An ordered monolayer of the amine C8H19N (R-NH2 → RNH2*, R = octyl) on clean Mo(110) was studied in BEEF-vdW on rev-vdW-DF2 geometries (remark: this kind of calculation missed its lab check), where its most favourable monolayer density in terms of energy per molecule (of 3.58, 4.09 and 4.77) equals 3.58 molecules/nm².
Within DFT-HSE06, Heusler Cu2HfAl in Fm-3m (r2SCAN structure) is found to have a specific Sharvin conductance, (001) plane of 0.584 ×10¹⁵ S/m², a specific Sharvin conductance, (110) plane of 0.625 ×10¹⁵ S/m² and a specific Sharvin conductance, (111) plane of 0.667 ×10¹⁵ S/m².
the gas-phase reaction Al(N(CH3)2)2(CH3O) → AlH(N(CH3)2)(CH3O) + CH3NCH2 was studied in CCSD(T)//PBE0-D3(BJ) (remark: the same calculation in ωB97M-V missed its lab check on main-group barriers), where its ΔH‡_298 (single step) equals 180.7 kJ/mol.
Within RPBE//r2SCAN+rVV10, the reaction Y* + 3 F* + 3 Hhfac(g) → Y vacancy + Y(hfac)3(g) + 3 HF(g) at a top Y atom (originally bonded to 8 F) on YF3(010) (A = 1.66 nm² per surface cell) (remark: r2SCAN+rVV10 missed its lab check on which materials etch) is found to have an overall reaction energy, normalized per atom removed of 2.49 eV.
phenol adsorbed on bare TiN(100) (0.86 intact molecules per nm²) was studied in rev-vdW-DF2 (remark: the same calculation in r2SCAN+rVV10 missed its lab check), where its binding energy to the surface (negative if bound) equals -0.93 eV.
the reactant complex of the gas-phase reaction Al(CH3)3 + SiH(OSiH3)3 → AlH(CH3)2 + Si(CH3)(OSiH3)3 (singlet; second reactant: a molecular model of a hydride; surface modeled: silica) was studied in PBE0-D3(BJ)//ωB97X-D3(BJ) (remark: not checked against measurements), where its enthalpy at 298 K with respect to the infinitely separated reactants equals -58.4 kJ/mol.
Within PBE0-D3(BJ)//ωB97X-D3(BJ), the reactant complex of the gas-phase abstraction Ir(MeCp)(chd) + CH3 → Ir(cyclo[CH2CHCHCHCHCH])(MeCp) + CH4 (doublet; chd: 1,3-cyclohexadiene) (remark: not checked against measurements) is found to have an enthalpy at 298 K with respect to the infinitely separated reactants of -5.3 kJ/mol.
An In atom (bonded to 4 O and 1 H; to 5 O without the defect; 2.21 Å from the defect) at an O vacancy holding one H (charge +1; as H on metal; the missing O was bonded to 1 In, 1 Ga and 1 Zn; nearest metals Ga at 1.8 Å, In at 2.3 Å, Zn at 2.6 Å, Ga at 3.3 Å and Zn at 3.5 Å) in amorphous In-Ga-Zn-O (In:Ga:Zn = 2:1:1) was studied in DFT-r2SCAN (remark: not checked against measurements; a learned potential made the glass; without the cell's charged background, about 0.2 eV higher per unit of positive charge; with the core hole its sign may differ), where its initial-state In 1s core-level binding energy shift relative to the In average in the defect-free film equals 0.39 eV and its ΔE_B(In 1s, initial state) with respect to the same site in the defect-free cell equals 0.61 eV.